Calculated properties

Compound  Symmetry  Method  Result
monoclinic AsSe<sub>2</sub>  C2  r2SCAN+rVV10  electrons per atom (filled shells, As 4s) 1.8; band centre from the valence band top (filled shells, As 4s) -10.39 eV; electrons per atom (filled shells, As 4p) 2.8; electrons per atom (filled shells, Se 4p) 4.2; band centre from the valence band top (filled shells, Se 4p) -2.89 eV
SrPdAuSn2  P4/nmm  r²SCAN  electrons per atom (filled shells, Pd 4d) 9.4; band centre from the Fermi level (filled shells, Pd 4d) -3.42 eV; electrons per atom (filled shells, Au 5d) 9.7; band centre from the Fermi level (filled shells, Au 5d) -4.82 eV; electrons per atom (filled shells, Sn 5s) 1.6; band centre from the Fermi level (filled shells, Sn 5s) -7.48 eV
monoclinic CoPd<sub>2</sub>Pt<sub>8</sub>  C2/m  r²SCAN  electrons per atom (filled shells, Co 3d) 7.5; band centre from the Fermi level (filled shells, Co 3d) -2.81 eV; electrons per atom (filled shells, Pd 4d) 9.2; band centre from the Fermi level (filled shells, Pd 4d) -2.83 eV; electrons per atom (filled shells, Pt 5d) 8.9; band centre from the Fermi level (filled shells, Pt 5d) -3.41 eV
Na2AmCl6  P42/mnm  r2SCAN+rVV10  electrons per atom (filled shells, Am 6d) 2.1; electrons per atom (filled shells, Am 5f) 6.0; band centre from the valence band top (filled shells, Am 5f) -1.22 eV; electrons per atom (filled shells, Cl 3p) 5.4; band centre from the valence band top (filled shells, Cl 3p) -1.56 eV
orthorhombic SrMn<sub>2</sub>CrF<sub>8</sub>  Cmmm  r2SCAN+U  electrons per atom (filled shells, Mn 3d) 5.1; band centre from the valence band top (filled shells, Mn 3d) -3.79 eV; electrons per atom (filled shells, Cr 3d) 4.3; band centre from the valence band top (filled shells, Cr 3d) -1.81 eV; electrons per atom (filled shells, F 2p) 5.7; band centre from the valence band top (filled shells, F 2p) -6.30 eV
rhombohedral CsRbTc<sub>2</sub>O<sub>8</sub>  R-3m  r²SCAN  electrons per atom (filled shells, O 2p) 4.7; band centre from the valence band top (filled shells, O 2p) -1.46 eV
triclinic Rb<sub>4</sub>HfO<sub>4</sub>  P-1  r²SCAN  electrons per atom (filled shells, Rb 4p) 6.0; band centre from the valence band top (filled shells, Rb 4p) -9.89 eV; electrons per atom (filled shells, Hf 5d) 2.0; band centre from the valence band top (filled shells, Hf 5d) -1.46 eV; electrons per atom (filled shells, O 2p) 5.2; band centre from the valence band top (filled shells, O 2p) -0.87 eV
tetragonal Y<sub>5</sub>Zn<sub>2</sub>In  I4/mcm  r²SCAN  electrons per atom (filled shells, Y 4d) 2.1; band centre from the Fermi level (filled shells, Y 4d) -1.24 eV; electrons per atom (filled shells, Zn 3d) 9.9; band centre from the Fermi level (filled shells, Zn 3d) -7.04 eV; electrons per atom (filled shells, In 5s) 1.2; band centre from the Fermi level (filled shells, In 5s) -5.54 eV
CaLa12In3  P4/mmm  r²SCAN  electrons per atom (filled shells, La 5d) 2.3; band centre from the Fermi level (filled shells, La 5d) -0.94 eV; electrons per atom (filled shells, La 4f) 0.1; band centre from the Fermi level (filled shells, La 4f) -0.67 eV; electrons per atom (filled shells, In 5s) 1.2; band centre from the Fermi level (filled shells, In 5s) -5.14 eV
monoclinic Pd<sub>6</sub>Ag<sub>5</sub>Sn  P2/m  r²SCAN  electrons per atom (filled shells, Sn 5p) 2.6; band centre from the Fermi level (filled shells, Sn 5p) -4.13 eV
tetragonal Ca<sub>4</sub>Mg<sub>3</sub>Zn  P4/mmm  r²SCAN  electrons per atom (filled shells, Zn 3d) 10; band centre from the Fermi level (filled shells, Zn 3d) -7.12 eV
triclinic C<sub>18</sub>H<sub>18</sub>Eu<sub>2</sub>N<sub>2</sub>O<sub>22</sub>  P-1  r2SCAN+rVV10  electrons per atom (filled shells, N 2p) 3.5; band centre from the valence band top (filled shells, N 2p) -6.62 eV; electrons per atom (filled shells, H 1s) 0.5; band centre from the valence band top (filled shells, H 1s) -6.67 eV; electrons per atom (filled shells, Eu 5d) 1.1; band centre from the valence band top (filled shells, Eu 5d) -4.12 eV
tetragonal TaPt<sub>9</sub>Sn<sub>2</sub>  P4/mmm  r²SCAN  electrons per atom (filled shells, Sn 5p) 2.6; band centre from the Fermi level (filled shells, Sn 5p) -5.64 eV
monoclinic Rb<sub>2</sub>BiNpTe<sub>4</sub>  P2/m  r2SCAN+rVV10  electrons per atom (filled shells, Rb 4p) 6.0; band centre from the valence band top (filled shells, Rb 4p) -11.65 eV; electrons per atom (filled shells, Bi 6s) 2.0; band centre from the valence band top (filled shells, Bi 6s) -10.99 eV; electrons per atom (filled shells, Bi 6p) 2.5; electrons per atom (filled shells, Np 6d) 1.9
tetragonal CoFeRhO<sub>4</sub>  P4<sub>1</sub>22  r2SCAN+U  electrons per atom (filled shells, O 2p) 5.1; band centre from the valence band top (filled shells, O 2p) -4.56 eV
LaAlSi2  P-3m1  r²SCAN  electrons per atom (filled shells, La 5d) 2.3; band centre from the Fermi level (filled shells, La 5d) -2.64 eV; electrons per atom (filled shells, La 4f) 0.2; band centre from the Fermi level (filled shells, La 4f) -1.73 eV; electrons per atom (filled shells, Al 3p) 1.9; band centre from the Fermi level (filled shells, Al 3p) -4.77 eV
tetragonal Ta<sub>3</sub>Ru<sub>2</sub>Rh  P4/mmm  r²SCAN  electrons per atom (filled shells, Ta 5d) 3.8; band centre from the Fermi level (filled shells, Ta 5d) -3.13 eV; electrons per atom (filled shells, Ru 4d) 7.3; band centre from the Fermi level (filled shells, Ru 4d) -3.35 eV; electrons per atom (filled shells, Rh 4d) 8.2; band centre from the Fermi level (filled shells, Rh 4d) -3.20 eV
monoclinic PbIn<sub>2</sub>Br<sub>4</sub>  C2/m  r2SCAN+rVV10  electrons per atom (filled shells, Br 4p) 5.4; band centre from the valence band top (filled shells, Br 4p) -2.84 eV
CoTi6N3  P21/m  r²SCAN  electrons per atom (filled shells, Co 3d) 7.8; band centre from the Fermi level (filled shells, Co 3d) -2.06 eV; electrons per atom (filled shells, Ti 3d) 2.7; band centre from the Fermi level (filled shells, Ti 3d) -2.25 eV; electrons per atom (filled shells, N 2p) 4.2; band centre from the Fermi level (filled shells, N 2p) -5.29 eV
HfZrFeSi2  C2/m  r²SCAN  electrons per atom (filled shells, Hf 5d) 3.2; band centre from the Fermi level (filled shells, Hf 5d) -2.76 eV; electrons per atom (filled shells, Zr 4d) 3.2; band centre from the Fermi level (filled shells, Zr 4d) -2.01 eV; electrons per atom (filled shells, Fe 3d) 6.9; band centre from the Fermi level (filled shells, Fe 3d) -2.18 eV
tetragonal K<sub>2</sub>CaP<sub>4</sub>O<sub>12</sub>  I-4  r²SCAN  electrons per atom (filled shells, K 3p) 6.0; band centre from the valence band top (filled shells, K 3p) -10.35 eV; electrons per atom (filled shells, P 3p) 1.1; band centre from the valence band top (filled shells, P 3p) -5.06 eV; electrons per atom (filled shells, O 2p) 5.0; band centre from the valence band top (filled shells, O 2p) -2.27 eV
LaMn7O12  C2/m  r2SCAN+U  electrons per atom (filled shells, O 2p) 5.0; band centre from the Fermi level (filled shells, O 2p) -4.46 eV
Ni5In3Sn2  Cmcm  r²SCAN  electrons per atom (filled shells, Sn 5s) 1.4; band centre from the Fermi level (filled shells, Sn 5s) -8.05 eV; electrons per atom (filled shells, Sn 5p) 2.9; band centre from the Fermi level (filled shells, Sn 5p) -3.87 eV
monoclinic Ba<sub>2</sub>Ca<sub>3</sub>Si<sub>4</sub>  C2/m  r²SCAN  electrons per atom (filled shells, Ba 5p) 6.0; band centre from the Fermi level (filled shells, Ba 5p) -13.85 eV; electrons per atom (filled shells, Si 3p) 3.8; band centre from the Fermi level (filled shells, Si 3p) -1.98 eV